When an antimony adatom on rhodium (100) is calculated with GGA-PBEsol (remark: the same calculation in r2SCAN+rVV10 missed its lab check on barriers), the E_a for hopping along the fast-diffusion direction is 1.062 eV and the exchange diffusion barrier with a surface atom is 1.739 eV.
We ran GGA-PBEsol on an isolated Ru atom adsorbed on the basal plane of single-layer 1T-PtS2 (remark: the same calculation in r2SCAN+rVV10 missed its lab check on barriers; the adatom is metastable, as it's lower once it enters or rearranges the surface; it may sink or react before it hops; assumes that the spin changes freely along the path; functionals disagree on its spin) and found that its E_a for hopping along the fast-diffusion direction is 0.794 eV.
We ran r2SCAN+rVV10 on an iron adatom on rhenium (0001) (remark: this method missed its lab check on barriers) and found that its E_a for hopping along the fast-diffusion direction is 0.203 eV.
We ran RPBE on an isolated W adatom on Cu(111) covered with 0.25 ML of N (remark: not checked against measurements; the adatom is metastable, as it's lower once it enters or rearranges the surface; it may sink or react before it hops; the added element's arrangement is assumed) and found that its E_a for hopping along the fast-diffusion direction is 2.369 eV.
We ran GGA-PBEsol on a single Au adatom on a bare wurtzite ZnO (10-10) slab (remark: the same calculation in r2SCAN+rVV10 missed its lab check on barriers) and found that its E_a for hopping along the fast-diffusion direction is 0.195 eV and its hopping diffusion barrier E_hop along the next-easiest direction after the easiest is 0.564 eV.
We ran GGA-PBEsol on a single Rh adatom on Nb(110) (remark: the same calculation in r2SCAN+rVV10 missed its lab check on barriers) and found that its E_a for hopping along the fast-diffusion direction is 0.511 eV.
When an isolated Au atom adsorbed on the basal plane of single-layer 1T-PtSe2 is calculated with r2SCAN+rVV10 (remark: this method missed its lab check on barriers; may depend on the cell and k-mesh), the E_a for hopping along the fast-diffusion direction is 0.222 eV.
When a single Ru adatom on monolayer h-BN under 1.5% of biaxial tension is calculated with rev-vdW-DF2 (remark: the same calculation in r2SCAN+rVV10 missed its lab check on barriers), the E_a for hopping along the fast-diffusion direction is 0.387 eV.
When a zirconium adatom on silver (100) is calculated with r2SCAN+rVV10 (remark: this method missed its lab check on barriers), the E_a for hopping along the fast-diffusion direction is 0.612 eV and the exchange diffusion barrier with a surface atom is 0.437 eV.
When a single C adatom on Al(110) is calculated with r2SCAN+rVV10 (remark: this method missed its lab check on barriers), the E_a for hopping along the fast-diffusion direction is 0.585 eV and the hopping diffusion barrier E_hop along the next-easiest direction after the easiest is 0.701 eV.
When a single Mn adatom on bare CoSi2(111), ending in a Si-Co-Si trilayer is calculated with rev-vdW-DF2 (remark: the same calculation in r2SCAN+rVV10 missed its lab check on barriers), the E_a for hopping along the fast-diffusion direction is 1.273 eV.
When a single Co adatom on Ir(110) is calculated with RPBE (remark: the same calculation in r2SCAN+rVV10 missed its lab check on barriers), the E_a for hopping along the fast-diffusion direction is 0.560 eV, the hopping diffusion barrier E_hop along the next-easiest direction after the easiest is 1.137 eV and the exchange diffusion barrier with a surface atom is 1.082 eV.
When an isolated Ru adatom on Pt(111) covered with 0.25 ML of S is calculated with RPBE (remark: not checked against measurements; the added element's arrangement is assumed), the E_a for hopping along the fast-diffusion direction is 0.451 eV.
When a single Co adatom on Mo(110) with Ga in a quarter of its top layer is calculated with GGA-PBEsol (remark: not checked against measurements; the added element's arrangement is assumed), the E_a for hopping along the fast-diffusion direction is 0.812 eV and the exchange diffusion barrier with a surface atom is 0.650 eV.
We ran GGA-PBEsol on a single Sn adatom on a WSe2 monolayer (remark: the same calculation in r2SCAN+rVV10 missed its lab check on barriers) and found that its E_a for hopping along the fast-diffusion direction is 0.216 eV.
We ran rev-vdW-DF2 on an isolated Pt atom adsorbed on the basal plane of single-layer 1T-HfS2 (remark: the same calculation in r2SCAN+rVV10 missed its lab check on barriers) and found that its E_a for hopping along the fast-diffusion direction is 0.550 eV.
When one Mn adatom on strained W(110) (ε_xx = ε_yy = +1.5%) is calculated with RPBE (remark: not checked against measurements), the E_a for hopping along the fast-diffusion direction is 0.338 eV.
When a single Cr adatom on clean tetragonal W2N(001) (β-Mo2N structure) is calculated with rev-vdW-DF2 (remark: the same calculation in r2SCAN+rVV10 missed its lab check on barriers; the adatom is metastable, as it's lower once it enters or rearranges the surface; it may sink or react before it hops; the surface is metastable, as it has a lower form), the E_a for hopping along the fast-diffusion direction is 0.638 eV.
When a lone W adatom on the Pd-alloyed Ru(0001) surface, with Pd in 25% of top-layer sites is calculated with r2SCAN+rVV10 (remark: not checked against measurements; the added element's arrangement is assumed), the E_a for hopping along the fast-diffusion direction is 1.763 eV.
When an isolated Ag atom adsorbed on 1L-MoS2 at +1.5% biaxial strain is calculated with HSE06//r2SCAN+rVV10 (remark: the same calculation in r2SCAN+rVV10 missed its lab check on barriers), the E_a for hopping along the fast-diffusion direction is 0.045 eV.
When a single Na adatom on monolayer 1T-SnS2 is calculated with HSE06//r2SCAN+rVV10 (remark: the same calculation in r2SCAN+rVV10 missed its lab check on barriers; the program warned about an electronic state; may depend on the cell and k-mesh), the E_a for hopping along the fast-diffusion direction is 0.112 eV.
We ran HSE06//r2SCAN+rVV10 on a single Ni adatom on bare Si(100), with buckled dimers (p(2×2)) (remark: the same calculation in r2SCAN+rVV10 missed its lab check on barriers; the adatom is metastable, as it's lower once it enters or rearranges the surface; it may sink or react before it hops; it lies within the top layers, so is no ordinary adatom) and found that its E_a for hopping along the fast-diffusion direction is 0.464 eV.
When a gallium adatom on zinc (0001) is calculated with RPBE (remark: the same calculation in r2SCAN+rVV10 missed its lab check on barriers), the E_a for hopping along the fast-diffusion direction is 0.020 eV.
We ran r2SCAN+rVV10 on B/RuAl(110) (single adatom, bare surface) (remark: this method missed its lab check on barriers; the program warned about an electronic state; the slab's magnetism may be an artefact) and found that its E_a for hopping along the fast-diffusion direction is 1.762 eV.
When Ti/TaC(100) (single adatom, bare surface) is calculated with RPBE (remark: the same calculation in r2SCAN+rVV10 missed its lab check on barriers; functionals disagree on its spin), the E_a for hopping along the fast-diffusion direction is 0.199 eV.
When a single Ru adatom on monolayer 1T-HfSe2 is calculated with GGA-PBEsol (remark: the same calculation in r2SCAN+rVV10 missed its lab check on barriers; assumes that the spin changes freely along the path), the E_a for hopping along the fast-diffusion direction is 0.609 eV.
We ran rev-vdW-DF2 on a single Rh adatom on monolayer MoSe2 (remark: the same calculation in r2SCAN+rVV10 missed its lab check on barriers) and found that its E_a for hopping along the fast-diffusion direction is 0.822 eV.
We ran RPBE on a gallium adatom on palladium (100) (remark: the same calculation in r2SCAN+rVV10 missed its lab check on barriers; the slab's magnetism may be an artefact) and found that its E_a for hopping along the fast-diffusion direction is 0.777 eV and its exchange diffusion barrier with a surface atom is 0.590 eV.
When a single Nb adatom on monolayer 1T-ZrS2 is calculated with GGA-PBEsol (remark: the same calculation in r2SCAN+rVV10 missed its lab check on barriers), the E_a for hopping along the fast-diffusion direction is 1.361 eV.
When a W monomer on the bare TiN(111) surface with Ti termination is calculated with rev-vdW-DF2 (remark: the same calculation in r2SCAN+rVV10 missed its lab check on barriers; the program warned about an electronic state), the E_a for hopping along the fast-diffusion direction is 0.233 eV.
We ran RPBE on a single Pd adatom on bare NiAl(110) (remark: the same calculation in r2SCAN+rVV10 missed its lab check on barriers) and found that its E_a for hopping along the fast-diffusion direction is 0.298 eV.
We ran RPBE on a Ti monomer on the bare WC(0001) surface with W termination (remark: the same calculation in r2SCAN+rVV10 missed its lab check on barriers) and found that its E_a for hopping along the fast-diffusion direction is 0.134 eV.